Calculated properties

1. Ca2Pt4Ga3Al (P-4m2, no. 115), neutral platinum vacancy (site 2 of 3), 30 atoms/cell: HSE06 D(E) averaged from about 0.4 eV below to about 0.4 eV above EF 0.373 states/eV per atom
2. Sc3O (R-3c, no. 167), lutetium substitutional on scandium, substituted fraction x = 1/24: r2SCAN+D3(BJ)+SOC D(E) averaged from about 0.4 eV below to about 0.4 eV above EF 1.002 states/eV per atom
3. Mg6S4TeSe (P1): vdW-DF3-opt2 (remark: doubtful: it includes the strain energy of another functional's geometry) mixing energy relative to Mg3S2Se and Mg3S2Te in the Cm structure 0.314 meV/atom
4. LaCoPoO6 (P312), neutral O vacancy, 27-atom cell, from the pure elements: r2SCAN+rVV10 (remark: doubtful: it includes the strain energy of another functional's geometry) formation enthalpy 2.26 eV
5. zinc-blende HgSe (F-43m), Ti substituting for Hg, 1 in 16: r2SCAN lattice parameter along the a axis 6.179 Å, average distance from the dopant site to its 4 nearest neighbors 2.496 Å, relative variation of the volume per atom -0.193 %
6. YAuCuIn, (110) film, about 10 Å thick: MGGAC (remark: doubtful) D(E) averaged from about 0.2 eV below to about 0.2 eV above EF 0.507 states/eV per atom
7. (010)-oriented Cd4HgSe2Te3 surface (R3m, no. 160), 6.7 Å thick layer: HSEsol computed min. direct gap 1.981 eV
8. KNbO3 (Amm2, no. 38), barium substitutional on potassium, substituted fraction x = 1/6: PET-OMat-S (machine-learned potential) substitution energy E_sub -1.97 eV
9. InScAl2O6 (Cm, no. 8): PBEsol directionally averaged hole effective mass (harmonic mean) 2.627 m_e
10. Pd8AuSn2 (C2/m, no. 12): PBEsol (remark: without LO-TO splitting) highest-frequency Γ mode without LO–TO splitting 215 1/cm
11. CuAsSe (Pnma, no. 62): vdW-DF2 D(E) averaged from about 0.4 eV below to about 0.4 eV above EF 0.145 states/eV per atom
12. (010)-oriented CaNbBi2O8 surface (Cmmm, no. 65), 10.7 Å thick layer: vdW-DF-cx work function 6.14 eV
13. (110)-oriented Hf4ZrC2N3 surface (I4mm, no. 107), 4.6 Å thick layer: PET-OMat-S (machine-learned potential) surface energy per unit area 1.41 J/m2
14. CsFeGaF6 (P312, no. 149): PBEsol C44 10.78 GPa, largest atomic spin magnetic moment 3.529 μB, Poisson's ratio (Voigt–Reuss–Hill average) 0.368, polycrystalline longitudinal sound velocity 3.571 km s⁻¹, transverse wave speed cT in a polycrystalline solid 1.631 km s⁻¹, Debye temperature derived from elastic moduli 209.4 K
15. Nb2WSi2 (P4/mbm, no. 127): BEEF-vdW (remark: doubtful: it includes the strain energy of another functional's geometry) ΔEf -0.50 eV atom⁻¹
16. VCo3Ga2 (P4/mmm), (110) surface, 3.8 Å film: PBEsol (remark: doubtful) magnetic moment per atom 0.21 μB per atom
17. Hf3TaN4 (Pmm2, no. 25): MS-B86bl D(E) averaged from about 0.4 eV below to about 0.4 eV above EF 0.308 states/eV per atom
18. Hf2Nb2Ti3C7 (R-3m, no. 166), boron substitutional on carbon (next to 3 Hf and 3 Nb), 4.76% B doping: HSE06 D(E) averaged from about 0.4 eV below to about 0.4 eV above EF 0.159 states/eV per atom
19. Hf2Zr2S5Te3 (Pm), sheet, 1 layer: rVV10 ΔEf -1.26 eV atom⁻¹
20. La2Zr2O7 pyrochlore, silicon substitutional on oxygen (next to 4 La), substituted fraction x = 1/28: r2SCAN+rVV10 substitution energy E_sub 11.73 eV
21. ordered NiSe1.5S0.5 (C2/m, no. 12), ultrathin sheet, 2-layer-thick film: MS0 work function 5.03 eV
22. (100)-oriented BaInP surface (P4/nmm, no. 129), 11.3 Å thick layer: r2SCAN+SOC surface energy per unit area 0.61 J/m2
23. BaCdP2O7 (P-1): HSE06 computed max. energy gap near EF 5.641 eV, computed electronic gap between occupied and empty levels 5.641 eV
24. Mo4AlS8 (I-4m2): PBEsol (remark: doubtful: the cell isn't fully relaxed) computed energy band gap 0.00 eV
25. Sc2CdSe4 (I4_1/amd, no. 141), titanium substitutional on scandium, substituted fraction x = 1/8: Hartree-Fock largest atomic spin magnetic moment 0.999 μB
26. AuCu2AlS4 (I-42m, no. 121), zinc substitutional on aluminum, substituted fraction x = 1/4: PET-OMAD-S (machine-learned potential) substitution energy E_sub 1.44 eV
27. (001)-oriented MgCo4Ge6 surface (I-42m, no. 121), 12.9 Å thick layer: HSE06 work function 5.01 eV
28. Ca5Ag (P4/mmm), (110) surface, 10.6 Å film: PBEsol surface energy per unit area 0.55 J/m2
29. K2CuSb (Cmcm, no. 63), tin substitutional on antimony, substituted fraction x = 1/8: HSE06 computed max. energy gap near EF 0.762 eV, computed electronic gap between occupied and empty levels 0.000 eV, total spin moment ms of the cell 1 μB, largest atomic spin magnetic moment 0.171 μB
30. Ba2HfO4 (I4/mmm, no. 139): PBEsol computed max. energy gap near EF 3.365 eV, computed electronic gap between occupied and empty levels 3.365 eV
31. BSe (Fmm2, no. 42), ultrathin sheet, 1 ML: v2-sregTM E_vac − E_CBM 2.98 eV
32. TaWMo2P4 (P3m1), (11-20) surface, 4.8 Å film: r2SCAN work function 4.64 eV